DFT results

Crystal & Space group & Theory & ΔE_g(ZPR) [meV] & E_g(300 K) − E_g(static) [meV] & Slope of E_g(T) at T ≈ 300 K [meV/K] \\
\hline
SrMg2As2 & P-3m1 & PBEsol's harmonic phonons, and in part a learned potential's expansion of a structure that it relaxed and DFT didn't & -52 & -91 & -0.201 \\